At the PET-OMat-S (machine-learned potential) level, the (010) surface of CaCoTeO5 in C2/c (9.2 Å film) shows a γ_surf of 1.51 J m⁻².
At the r2SCAN level, P substituting for N (4-fold site) in SrHf2N3 in C2/m (1 in 15) shows an a-axis length of 5.780 angstrom, a unit cell dimension b of 11.16 angstrom, a cell parameter along the c axis of 3.621 angstrom, an avg. dopant–NN distance (4 neighbors) of 2.438 angstrom and a relative change in volume per atom of 3.801 %.
According to PBEsol+DMFT, MAB phase Mo₂AlB₂ in Cmmm, No. 65 has a max. long-lived d moment (PM state) of 0.125 μ_B, a max. instantaneous d moment of 1.720 μ_B and a mass enhancement m*/m of 1.099.
At the PBEsol level, Nb₃Ge in Cmcm, No. 63 shows a formation energy of -0.29 eV/atom.
At the HSE06 level, the (0001) surface of Pd₂Ga₂Al in P3̄m1, No. 164 (10.3 Å slab) shows a vacuum work function of 4.29 eV.
According to HSE06+BSE, LaSiO₃F in P6̄2m, No. 189 (remark: doubtful) has a binding energy E_bind of the lowest momentum-direct exciton of 0.691 eV and a 589 nm refractive index with excitonic contributions included of 1.851.
At the HISS level, the (100) surface of KLiS in P4/nmm, No. 129 (12.8 Å slab) shows a CBM depth below vacuum of 1.23 eV.
At the r2SCAN+rVV10+SOC level, ordered Mg₀.₅Hg₀.₅Te in Pmn2₁, No. 31 shows a theoretical lowest direct bandgap of 0.759 eV.